First-principles data

formula	symmetry	functional	static dielectric constant	observed
Al₄GeS₇	Pmn2₁, #31	r2SCAN	8.4	-
Gd2Zr2O7	Fd-3m	r2SCAN, with HSE06's ε∞	39.2	static permittivity 33 (pyrochlore)
GaO₉V₃	C2/c, #15	r2SCAN+U	9.7	-
silicon diselenide (SiSe₂)	P2₁/c, #14	r2SCAN+D4	6.2	-
K2NiF4-type barium orthoplumbate	-	r2SCAN0	23.6	-
GaIS	Pca2₁, #29	r2SCAN+rVV10	6.7	-
OSr₂Te	P4/nmm, #129	HSEsol	11.6	-
Ba2BiTaO6	C2/m	r2SCAN0	138.8	-
Ca₃GaN₃	P6₃/m, #176	r2SCAN	13.6	-
beta-nickel pyrophosphate	-	r2SCAN+U, with HSE06's ε∞	8.2	-
La₃O₁₂Sc₄Y	Pm, #6	r2SCAN	28.6	-
Lu₂MoO₆	C2/c, #15	HSE06	17.9	-